Formula  System  Method  Remark  Result
amorphous SiO$_2$ with 4.1 OH/nm²  reaction O-H* + Hf(NEtMe)4 → O-Hf(NEtMe)3* + HNEtMe (with further changes of bonds; Hf(NEtMe)4 = tetrakis(ethylmethylamido)hafnium), 1.45 nm² supercell  HSE06-D3(BJ)//r²SCAN+rVV10  not checked against measurements; one patch of a glass that a learned potential made; other bonds change too; the slab has a lower form  energy of the adsorbed products relative to the separated reactants -3.51 eV; overall energy change of reaction from isolated reactants to isolated products -2.17 eV; by-product desorption energy 1.35 eV
amorphous Si3N4 with 4.3 F and 4.3 NH per nm²  reaction Mo(CO)6 → MoC6O6* (in which the surface's Si-N bond parts), 1.16 nm² cell  r²SCAN+rVV10  not checked against measurements; its edge-sharing tetrahedra may be unusually reactive; one patch of a glass that a learned potential made; the slab has a lower form  energy of the adsorbed products relative to the separated reactants -0.46 eV
decomposition of surface-bound SiF(CH$_3$)$_2$ to surface-bound Si(CH$_3$)$_2$ and fluorine adatom on Mo(110)  -  RPBE//rev-vdW-DF2  not checked against measurements  reaction energy with each species adsorbed separately 0.13 eV
hydrogen-free a-SiOC containing 9 at.% carbon (Si$_{42}$C$_{10}$O$_{64}$ cell)  reaction Si-O + H2O → Si-OH + H-O of one molecule with one Si-O bond, one typical bond, r = 1.63 Å, θ(Si–O–Si) = 134°, nearest neighbors of attacked Si: 4 O, of leaving O: 2 Si  PBE0-D3(BJ) on r²SCAN+rVV10 geometries  the same calculation in r2SCAN+rVV10 missed its lab check on reaction energies; the glass is a bond-switching model; the attacked bond doesn't fully break  ΔE$_{rxn}$ (vs. free molecule + empty glass, negative = favourable) 0.65 eV
reaction Ti(N(CH3)2)3(Cp)* → Ti(N(CH3)2)2(Cp)* + N(CH3)2* on Al-terminated Al3Ti(110)  -  RPBE//rev-vdW-DF2  this method puts whole depositions too far uphill  reaction energy with each species adsorbed separately -1.04 eV
cyclo[CCCH$_2$CH$_2$CCCH$_2$CH]_ad + O_ad → cyclo[CCCH$_2$CH$_2$CCCHCH]_ad + OH_ad on the (0001) surface of Ru  -  optB88-vdW//rev-vdW-DF2  not checked against measurements  reaction energy with each species adsorbed separately 0.45 eV
SiClF* → SiF* + Cl* on the Si-terminated NbSi$_2$(10-12) surface  -  optB88-vdW//rev-vdW-DF2  not checked against measurements  reaction energy with each species adsorbed separately -0.65 eV
dimerized Si(100)-(2×1) slab bearing one OH per dimer along one side of the row and one H per dimer along the other  reaction O-H* + Ru(EtCp)2 → O-Ru(EtCp)* + EtCpH (Ru(EtCp)2 = bis(ethylcyclopentadienyl)ruthenium) at a full inhibitor layer of (dimethylamino)trimethylsilane (bound by SiMe3(NMe2) + H* → SiC3H9* + C2H7N; 3.4 per nm²), less one molecule per cell,, 1.18 nm² supercell  rev-vdW-DF2//r²SCAN+rVV10  not checked against measurements  energy of the adsorbed products relative to the separated reactants 1.45 eV
decomposition of surface-bound CH$_3$C(CH$_3$)(O)N to surface-bound CH$_3$C(CH$_3$)N and oxygen adatom on Cu(111)  -  optB88-vdW//rev-vdW-DF2  not checked against measurements  reaction energy with each species adsorbed separately -0.60 eV
phosphosilicate glass with one P to eight Si (modelled as Si32P4O74)  reaction Si-O + HCl → Si-Cl + H-O of one molecule with one Si-O bond, at one 1.61 Å bond picked as typical, with the attacked Si bonded to 4 O, and the leaving O to 2 Si at an angle of 158° to the bond  r²SCAN on r²SCAN+rVV10 geometries  the same calculation in r2SCAN+rVV10 missed its lab check on reaction energies; the glass is a bond-switching model  ΔE$_{rxn}$ (vs. free molecule + empty glass, negative = favourable) 0.78 eV
bare TiN(100)  reaction [C4H7O]* + Hf(NMe2)4 → NMe2* + [C4H7O]Hf(NMe2)3* (Hf(NMe2)4 = tetrakis(dimethylamido)hafnium) at a full inhibitor layer of butanal (bound by butanal → C4H7O* + ½ H2; 5.6 per nm²), less one molecule per cell,, 1.78 nm² cell  optB88-vdW//r²SCAN+rVV10  not checked against measurements  energy of the adsorbed products relative to the separated reactants 0.52 eV
amorphous HfO$_2$ with 6.7 OH/nm²  reaction O-H* + MoCl5 → O-MoCl4* + HCl at a full inhibitor layer of butylphosphonic acid (bound by BuPO3H2 + OH* → PC4H10O3* + H2O; 3.3 per nm²), less one molecule per cell,, 1.19 nm² supercell  optB88-vdW//r²SCAN+rVV10  not checked against measurements; a product has no bond to the surface, and might desorb; one patch of a glass that a learned potential made  energy of the adsorbed products relative to the separated reactants -1.65 eV
otherwise H-covered 4H-SiC(000-1) with bilayer steps  reaction C2H4(g) → C2H4* (addition to dangling bonds; one C atom bonds to each site) at an atom of a step's edge and the lower terrace's nearest (bare Si and bare C), 2.62 nm² cell  rev-vdW-DF2//r²SCAN+rVV10  not checked against measurements  reaction energy relative to the separated reactants -3.59 eV
scission of chain-like *C6 into *CCCCC and *C on the (111) facet of Ir  chain-C6: a chain of bare carbon atoms  r²SCAN+rVV10//rev-vdW-DF2  not checked against measurements  reaction energy with each species adsorbed separately -0.15 eV
dissociation of adsorbed CH$_2$ into adsorbed CH and H on Si/Ti-terminated C54 TiSi$_2$(131) (a < b < c setting)  -  RPBE//rev-vdW-DF2  not checked against measurements  reaction energy with each species adsorbed separately 0.25 eV
OH-terminated wz-CoO(0001), 5.7 bridge-bonded OH per nm², a model for cobalt's native oxide  reaction Ru(tmm)(CO)3 → C7H5O3Ru* + H* (by C-H scission, and then H2O leaves to the gas; Ru(tmm)(CO)3 = tricarbonyl(trimethylenemethane)ruthenium) at a full inhibitor layer of acetic acid (bound by AcOH + OH* → C2H3O2* + H2O; 5.7 per nm²), less one molecule per cell,, 1.40 nm² supercell  rev-vdW-DF2//r²SCAN+rVV10  not checked against measurements; this method nearly closes the oxide's gap  energy of the adsorbed products relative to the separated reactants 0.45 eV; overall energy change of reaction from isolated reactants to isolated products 1.17 eV
decomposition of adsorbed OH to H and O adatoms on the Si-terminated (10-11) face of hexagonal-phase MoSi$_2$  -  RPBE//rev-vdW-DF2  not checked against measurements  reaction energy with each species adsorbed separately -0.32 eV
clean W(110)  reaction [CH3S]* + MoCl5 → Cl* + [CH3S]MoCl4 at a full inhibitor layer of methanethiol (bound by MeSH → CH3S* + ½ H2; 8.1 per nm²), less one molecule per cell,, 1.48 nm² supercell  rev-vdW-DF2//r²SCAN+rVV10  not checked against measurements; the reference layer relaxed to a lower form  overall energy change of reaction from isolated reactants to isolated products -0.39 eV
the reaction PtCl2* + H* → PtCl* + HCl* on Si-terminated PtSi(011) (axes b < a < c)  -  rev-vdW-DF2  this method puts whole depositions too far uphill  reaction energy with each species adsorbed separately 1.33 eV
the reaction AlH(CH3)I* → AlHI* + CH3* on Al/Sc-terminated Al3Sc(111)  -  rev-vdW-DF2  this method puts whole depositions too far uphill  reaction energy with each species adsorbed separately 0.19 eV
(CH$_3$)$_3$CN* → CH$_3$C(CH$_2$)(CH$_3$)N* + H* on the Si-terminated Mo$_5$Si$_3$(110) surface  -  optB88-vdW//rev-vdW-DF2  not checked against measurements  reaction energy with each species adsorbed separately 0.08 eV
decomposition of surface-bound CH$_3$CH$_2$OH to surface-bound CH$_3$CHOH and hydrogen adatom on Co(0001)  -  optB88-vdW//rev-vdW-DF2  not checked against measurements  reaction energy with each species adsorbed separately 0.23 eV
surface step cyclo[CCHCHCHCH]* → cyclo[CCCHCHCH]* + H* on the Ni-terminated δ-Ni$_2$Si(100) surface, axes b < a < c  -  r²SCAN+rVV10//rev-vdW-DF2  not checked against measurements  reaction energy with each species adsorbed separately 0.19 eV
the reaction CNH* → CN* + H* on Si-terminated IrSi(011) (axes b < a < c)  -  RPBE//rev-vdW-DF2  not checked against measurements  reaction energy with each species adsorbed separately 0.36 eV